* Fm-3m Li2Se(110) on Imma Zn2SnO4(001) [spinel (100)], fit 2: r2SCAN+rVV10 with HSE06 band edges VBO (Li2Se relative to Zn2SnO4) 1.11 eV, CBO (Li2Se relative to Zn2SnO4) 1.98 eV
* CNTa4 (P312): r2SCAN+rVV10 formation enthalpy -0.90 eV per atom
* Th6In2O (Fm-3m): r2SCAN formation enthalpy -0.69 eV per atom
* Au(111)/ML WSSe (Se side down) contact: r2SCAN+rVV10 unrelaxed W_sep 0.603 J m-2, height of the monolayer above the substrate surface 2.97 Å, contact work function 5.25 eV, E_vac(with sheet) − E_vac(without sheet) -0.131 eV
* InGaZnO4(11-20) [R3m] with an AlPO4(10-10) [P3_121] overlayer: r2SCAN+rVV10 work of separation 1.03 J m-2, shortest nearest-neighbour distance across the interface 1.75 Å, potential step due to the interface dipole 2.48 eV
* BiScO3(010) [Cc] with a SnO2(100) [P4_2/mnm] overlayer, lattice match 2: r2SCAN+rVV10 work of separation 2.28 J m-2, shortest nearest-neighbour distance across the interface 2.00 Å
* Pd3B(001) [Pnma] with an IrO2(100) [P4_2/mnm] overlayer: r2SCAN+rVV10 work of separation 2.69 J m-2, shortest nearest-neighbour distance across the interface 1.35 Å, ΔΦ (IrO2 relative to Pd3B) 1.12 eV
* SiO2(10-10) [P3_221] with a BiAlO3(11-20) [R3c] overlayer: r2SCAN+rVV10 shortest nearest-neighbour distance across the interface 1.58 Å